Computed values

## hexagonal aluminium nitride in P6₃mc, #186, Cd substituting for Al at the I2 intrinsic stacking fault on (0001), net charge -1 e
r2SCAN meta-GGA results
remark: not checked against measurements
dopant segregation energy at the site closest to the fault plane, taken from the side of the polar fault with the lower dopant energy, negative values meaning segregation is favored: 0.038 eV
minimum segregation energy over sites near the planar fault, for the side of the polar fault on which the defect has the lower energy, negative if bound to the fault: -0.061 eV

## Co(CH₂CHCH₂)(CO)₂* → Co(CH₂CHCH₂)(CO)* + CO* on Co/Si-terminated CoSi(100)
rev-vdW-DF2 results
remark: this method puts whole depositions too far uphill
energy change of the surface reaction, each species adsorbed on its own: -0.62 eV

## an O vacancy holding two H in amorphous Ga2O3
HSE06 hybrid DFT results
remark: a learned potential made the glass; not checked against measurements; the RPA puts such levels lower in energy
standard deviation over sites of the Fermi level at which charge states +2 and 0 have equal formation energy: 0.09 eV
standard deviation of the (+2/0) charge transition level over sites, after any downhill hop in each charge state: 0.12 eV

## cubic zinc telluride in F-43m, #216, sodium interstitial at an intrinsic-type stacking fault with (111) fault plane, net charge +1 e
PBEsol on r²SCAN geometries results
remark: not checked against measurements
minimum segregation energy over sites in the planar fault, for the side of the polar fault on which the defect has the lower energy, negative if bound to the fault: -0.193 eV